DFT results

ordered Ta0.75Nb0.25S2 in R-3m / r²SCAN (remark: doubtful: it includes the strain energy of another functional's geometry) / mixing energy relative to TaS2 and NbS2 in the R-3m structure: -2.728 meV atom⁻¹